Calculated properties

1. zincite (ZnO), Co_Zn center, charge +1, spin 2, about Cs symmetry, nucleus: Zn with 4 O at 1.96 to 2.02 Å, 3.24 Å from the atom with the most spin: HSE (remark: the isotropic part lacks core polarization) principal ⁶⁷Zn hyperfine value (smallest in size) 0.08 MHz, principal ⁶⁷Zn hyperfine value (middle in size) -0.17 MHz, principal ⁶⁷Zn hyperfine value (largest in size) 0.76 MHz
2. InGaZnO4 (space group P2/m), V_Ga–W_In, Ga and Zn ordered in rows, charge +1, spin 1/2, on the In site with 6 O at a mean 2.19 Å, about C1 symmetry, nucleus: Zn with 4 O at 1.95 to 2.00 Å, 1.96 Å from the atom with the most spin: HSE (remark: not fully relaxed; the isotropic part lacks core polarization) principal ⁶⁷Zn hyperfine value (smallest in size) -14.7 MHz, principal ⁶⁷Zn hyperfine value (middle in size) -18.2 MHz, principal ⁶⁷Zn hyperfine value (largest in size) -22.5 MHz